HSE06 predicts that L12 Fe3Ga (+1% isotropic strain within the (001) plane) has a magnetic moment per atom of 2.1 Bohr magnetons per atom.